Task: estimate the hybrid DFT (HSE06) result for the (10-10) face of calcium oxide CaO in #194 (10.3-Å-thick slab).
Answer: mean nearest-neighbor separation 2.263 Å, separation of the film's two opposite outermost atomic planes 7.893 Å and shortest interatomic distance d_min 2.250 Å

Q: What does AM05 give for a La atom occupying a Sr lattice site in strontium platinum palladium arsenide SrPtPd2As in #12 (1 out of 6)?
A: The density of states N(E) averaged over approximately EF ± 0.4 eV is 0.470 states/eV per atom.

Q: What does hybrid DFT (HSE06) give for HfTiGe2O8 in #44?
A: The formation energy is -2.54 eV per atom.

Q: What does DFT (PBEsol) give for Ge3Si2 in I41/amd?
A: The calculated widest band gap in the vicinity of the Fermi level is 0.304 eV and the calculated HOMO-LUMO gap is 0.304 eV.
Experiment gives Si0.4Ge0.6 (alloy, amorphous) an optical gap of 1.41 eV (film, hydrogenated alloy).